hydroxylated (-111) face of monoclinic-phase HfO2 bearing 2.3 terminal and 2.3 bridging OH groups per square nanometer, N atom (in C6H17HfN3; bonded to 2 C and Hf, and to Hf of the surface; N-C 1.38 to 1.47 Å, N-Hf 2.25 Å, N-surface Hf 2.39 Å) of the adsorbed product of the step O-Hf(NMe2)3* + O → O-Hf(NMe2)2(NMeCH2)* + OH (earlier: Hf(NMe2)4 binds at O-H and loses NMe2 as HNMe2), adsorbed at an areal density of 0.76/nm²
functional: HSE06 ΔSCF on r²SCAN+rVV10 geometries
remark: not checked against measurements; the product may have lower forms
N 1s XPS chemical shift vs. N bonded to 2 C and one Hf in gaseous tetrakis(dimethylamido)hafnium: 0.72 eV